First-principles data

ordered Hg0.5Zn0.5S (P3m1, #156); DFT (PBEsol); lowest optical phonon at the zone centre (negative if imaginary) 36.73 cm⁻¹